According to HSE06, neutral Al(Ag) in cubic CaYAgAl in F4̄3m, cubic (32-site supercell) has a DOS within ~0.4 eV of EF of 0.408 states/eV per atom.